DFT results

formula  symmetry  method  remark  energy of mixing from AgInTe2 and AgInSe2 in the P21 structure [meV/atom]
AgInTeSe  P21  r2SCAN  -  10.63
ordered AgInTe1.75Se0.25  P1, No. 1  MS0  doubtful: it includes the strain energy of another functional's geometry  2.737
Ag4In4TeSe7  P1  HSE12s  doubtful: it includes the strain energy of another functional's geometry  2.062